Within r2SCAN-D4/SMD//B3LYP-D4 with no outer waters, the aqueous equilibrium [Fe(H2O)6]³⁺ + H2PO2⁻ ⇌ [Fe(H2PO2)(H2O)5]²⁺ + H2O (ligand, in any protonation state: hypophosphite) (remark: the same calculation in ωB97M-V/SMD missed its lab check; the method's mean absolute error on like measurements is 8.8 log units) is found to have a log K for binding at 25 °C of 15.1. the reaction [Cu(C2H3N3)(OH)] + C2H2N3⁻ ⇌ [Cu(C2H2N3)2]⁻ + H2O in aqueous solution (ligand, in any protonation state: 1,2,4-triazole) was studied in PBE0-D3(BJ)/SMD//B3LYP-D4 with no outer waters (remark: the same calculation in ωB97M-V/SMD missed its lab check; the method's mean absolute error on like measurements is 8.8 log units), where its log K for binding at 25 °C equals 11.3.